Task: estimate the HSE06+D3(BJ) result for monoclinic NaNbOCl₄ (#5).
Answer: enthalpy of formation -1.9 eV atom⁻¹

Q: What does r²SCAN give for tetragonal LaInC (#129)?
A: The enthalpy of formation is 0.3 eV atom⁻¹.

Task: estimate the r²SCAN result for MgIn2HfO6 (R3).
Answer: enthalpy of formation -2.6 eV atom⁻¹

Task: estimate the HSE06 result for orthorhombic La₂AgCu (#38).
Answer: enthalpy of formation -0.2 eV atom⁻¹

Q: What does LDA give for tetragonal ZnInGaTe₄ (#82)?
A: The enthalpy of formation is -0.3 eV atom⁻¹.

Q: What does OFR2 give for tetragonal VZn₂Al (#123)?
A: The enthalpy of formation is -0.2 eV atom⁻¹.

Task: estimate the r2SCAN+rVV10 result for monoclinic SnMoSe₄ (#8).
Answer: enthalpy of formation -0.3 eV atom⁻¹

Task: estimate the PET-OMat-S (machine-learned potential) result for rhombohedral Mg₂Ga₃ (#166).
Answer: enthalpy of formation -0.1 eV atom⁻¹

Task: estimate the PET-OMAD-S (machine-learned potential) result for monoclinic WMoN (#10).
Answer: enthalpy of formation -0.4 eV atom⁻¹

Q: What does PET-OMat-S (machine-learned potential) give for Zn2CdC3N6 (C2/m)?
A: The enthalpy of formation is 0.0 eV atom⁻¹.

Q: What does SCAN give for La2ScCu (P4mm)?
A: The enthalpy of formation is -0.1 eV atom⁻¹.

Task: estimate the rMS-RPBEl result for orthorhombic MgLu₃O (#47).
Answer: enthalpy of formation -1.0 eV atom⁻¹